{"compound": "thermal Co(EtCp)2/HCHO process depositing Co on Co(0001)", "system": "doses: 10 Pa for 2 s then 100 Pa for 10 s, with 5 s purges", "method": "a mean-field microkinetic model on optB88-vdW//rev-vdW-DF2 (worse than guessing on published processes)", "remark": "this model missed its lab check; the model has no sink for the precursor's carbon, so any that stays limits growth; saturation is unsure, as dense layers rebuild the surface; self-limited growth, with solid C favoured", "net Co growth per cycle (200 °C) [atoms/nm²]": 0.87}